Simulation summary

formula  case  theory  remark  transition-state energy (relative to the separated reactants) [eV]  activation barrier (from the adsorbed state) [eV]  shift of the transition-state energy by the inhibitor (inhibited less uninhibited surface, each at its best site) [eV]  reaction energy (from the separated reactants to the adsorbed products) [eV]  reaction energy (from the separated reactants to the separated products) [eV]
a-Al2O3 surface covered with fluorine at 7.2 atoms/nm²  reaction Ru(tmm)(CO)3 → Ru(tmm)(CO)2* + CO (Ru(tmm)(CO)3 = tricarbonyl(trimethylenemethane)ruthenium) at a full inhibitor layer of (dimethylamino)trimethylsilane (bound by SiMe3(NMe2) → SiMe3(NMe2)*; 0.9 per nm²), 1.11 nm² cell  r2SCAN+rVV10  not checked against measurements; one patch of a glass that a learned potential made; the slab has a lower form  0.94  1.84  0.45  0.84  1.05